When Si substituting for B (Si_B) in cubic BN (charge 0, spin 1/2, about C3v symmetry, nucleus: B with 4 N at 1.54 to 1.58 Å, 2.62 Å from the atom with the most spin, mean of 3 alike) is calculated with r2SCAN on HSE06 geometries (remark: this charge is never the stable one; the cell is far too small for this state), the boron-11 quadrupole coupling constant (QCC) is 0.49 MHz and the spin density integrated over the atom's Voronoi cell is 0.011 electrons.